DFT results

| Crystal | Symmetry | Case | Theory | Remark | E_a of the net-transport (non-tracer) diffusivity of Re along b at 300 °C [eV] | log10 D_Re (cm²/s) at 100 °C, ∥ b, net transport, not tracer | log10 D_Re (cm²/s) at 300 °C, ∥ b, net transport, not tracer | log10 D_Re (cm²/s) at 400 °C, ∥ b, net transport, not tracer |
|---|---|---|---|---|---|---|---|---|
| Al6Re | Cmcm | 0.2 at.% excess Al | PBEsol + transition-state theory with r2SCAN vibrations | the same calculation in r2SCAN missed its lab check on diffusion in compounds; a lower path may exist; may not be converged with the cell's size | 4.19 | -58.9 | -39.2 | -33.7 |